We ran DD-r2SCAN on Ni_Ti in rutile TiO2 (P4_2/mnm) (total spin moment of 1 μB in the +1 charge state and 0 μB in the 0 charge state) (remark: one charge is never the lowest (negative U); the spin is unsure; the same atoms are lower as another defect; depends on the cell's size; such values missed their lab check) and found that its effective phonon energy (charge +1, along the +1/0 configuration coordinate) is 29 meV, its relaxation energy (charge 0, from the geometry of charge +1) is 1.06 eV, its Huang Rhys factor (charge 0, from the geometry of charge +1) is 30, its effective phonon energy (charge 0, along the +1/0 configuration coordinate) is 30 meV and its emission width at 0 K (electron capture at charge +1) is 0.47 eV.
When the elementary step Si3H8* → SiH3SiHSiH3* + H* on the Si-precovered (7.6 per nm²) Si-terminated IrSi(011) surface, axes b < a < c (supercell area of 1.57 nm²) is calculated with optB88-vdW//rev-vdW-DF2 (remark: the same calculation in rev-vdW-DF2 missed its lab check on clean surfaces' barriers; it binds differently on the clean surface; the clean surface's value is doubtful), the energy of the transition state less that on the clean surface, both relative to the gas is 0.12 eV.
We ran r2SCAN meta-GGA on decohesion at a (10-10) layer of carbon atoms substituting for aluminum in AlN (P6_3mc) (hexagonal wurtzite, carbon sheet concentration 1.62 atoms per nm² or 1 for every 4 primitive 2D cells, uncharged cell, split between atomic planes spaced 1.79 Å, each surface exposing both Al and N) (remark: on a k-mesh that may miss the band edges) and found that its calculated band gap (at a rigid opening of 2.2 Å) is 1.19 eV.
When an O atom (neighbours In at 2.11 Å (which has 5 O), In at 2.14 Å (5 O), In at 2.16 Å (6 O), Zn at 2.39 Å (5 O)) in a-In-Zn-O (cation ratio In:Zn = 2:1) (sample 7, generated by quenching, no defect introduced, smeared by 1 eV, energy axis anchored to the peak position measured for ZnO) is calculated with r2SCAN with a full core hole (remark: such values missed their lab check; a learned potential made the glass), the onset of the O K-edge absorption (where the cross-section reaches 0.25 Mb) is 531.37 eV, the centroid of the O K-edge absorption (over 528 to 548 eV) is 538.29 eV, the peak energy of the O K-edge absorption (1st of 3 peaks) is 533.1 eV, the peak energy of the O K-edge absorption (2nd of 3 peaks) is 537.2 eV and the peak energy of the O K-edge absorption (3rd of 3 peaks) is 539.8 eV.
We ran DFT (PBEsol) on randomly distributed substitutional Mo on W sites in W (Im-3m) (concentration of 12.0 per 100 host sites) and found that its typical distance from Mo to the nearest Mo is 2.93 Å, its typical distance from Mo to the nearest W is 2.71 Å and its typical distance from W to the nearest W is 2.72 Å.
We ran r2SCAN meta-GGA on an O atom (bonded to 3 In and 1 Zn; 3.41 Å from the defect) at an O vacancy (charge +2; the missing O was bonded to 1 In, 1 Ga and 1 Zn; nearest metals Zn at 1.8 Å, Ga at 2.0 Å, In at 2.6 Å, In at 3.3 Å and In at 3.4 Å) in amorphous In-Ga-Zn oxide (In:Ga:Zn = 3:1:2) (remark: not checked against measurements; a learned potential made the glass; the structure isn't a minimum in HSE06; without the cell's charged background, about 0.2 eV higher per unit of positive charge; with the core hole its sign may differ) and found that its initial-state O 1s binding-energy shift (relative to its element's mean in the defect-free film) is -0.20 eV and its initial-state O 1s binding-energy shift (relative to the same atom without the defect) is 0.00 eV.
We ran rev-vdW-DF2 on OC(O)CHC(O)O* + O* → OC(O)CC(O)O* + OH* on Pt(111) (remark: not checked against measurements) and found that its reaction energy (each species adsorbed separately) is 0.12 eV.
We ran harmonic transition-state theory on RPBE//rev-vdW-DF2 on the reaction Rh(Me-amd)(CO)2* → Rh(CH3NC(CH3)NCH2)(CO)2* + H* on Rh(111) precovered with 10.2 H per nm² (1.57 nm² cell, Me-amd: N,N'-dimethylacetamidinate) (remark: may be too fast, as any rise to the separated fragments isn't counted) and found that its log10 of the reaction probability per collision from the gas (300 °C, if the layer doesn't block it) is -4.3.
When the aqueous equilibrium [Ge(H2O)4]²⁺ + H3SiO4⁻ ⇌ [Ge(H3SiO4)(H2O)3]⁺ + H2O (ligand, in any protonation state: silicate) is calculated with DLPNO-CCSD(T)/CBS//B3LYP-D4 plus ωB97M-V/SMD solvation with no outer waters (remark: the same calculation in ωB97M-V/SMD missed its lab check; the method's mean absolute error on like measurements is 9.5 log units), the log10 of the binding constant at 25 °C is 24.4.
When the band of the O-H stretch of weakly hydrogen-bonded OH bonded to Si (one mode per cell) at the reacting site after the step O-H* + MoO2Cl2 → O-MoO2Cl* + HCl on OH–Si(111) with one OH on every atop site (1.2 nm² surface cell) is calculated with rev-vdW-DF2 (remark: an idealized termination; the product may have lower forms), the harmonic wavenumber is 3609 cm-1.
When a surface Mo atom (bonded to 10 Mo, and to Ti and I of the adsorbate; level with the adsorbate-free surface's top heavy atom; one of 4 alike) beside reacted TiI4 (split into I3Ti (on Mo) and I (on Mo)) on clean Mo(110) surface (coverage = 0.89/nm2) is calculated with RPBE ΔSCF on r2SCAN+rVV10 geometries (remark: its lab check passed, but had no case like this; other products may be lower), the core-level Mo 3d5/2 binding energy (from the Fermi level, calibrated to one measured line) is 227.57 eV and the core-level Mo 3d5/2 binding-energy shift (relative to the substrate's own line) is -0.33 eV.
When W_Hf-S_O in baddeleyite-type HfO2 (charge 0, spin 1, on the O site with 3 Hf at a mean 2.08 Å, about C1 symmetry, nucleus: Hf with 7 O at 2.04 to 2.25 Å, 3.34 Å from the atom with the most spin) is calculated with PBEsol on HSE06 geometries, the net spin on the atom (in its Voronoi cell) is 0.011 electrons.